Computed values

formula; system; theory; remark; isotropic hyperfine constant a(²⁹Si) [MHz]; anisotropic ²⁹Si hyperfine constant b (A∥ = a + 2b) [MHz]
Si; V_Si–Zn_Si, charge -2, spin 1, about C3v symmetry, nucleus: Si with 3 Si at 2.33 to 2.36 Å and 1 Zn at 2.38 Å, 4.33 Å from the atom with the most spin, mean of 3 alike; DFT-HSE06; the isotropic part lacks core polarization; -10.9; -1.96
4H-SiC; F_C–B_C, 4H polytype, charge +1, spin 1/2, on the quasi-cubic site of C and the quasi-cubic site of C, about C1 symmetry, nucleus: Si with 2 C at 1.83 to 1.84 Å and 1 B at 1.87 Å, 3.42 Å from the atom with the most spin; DFT-HSE06; "this charge is never the stable one; the isotropic part lacks core polarization"; -34.6; -17.3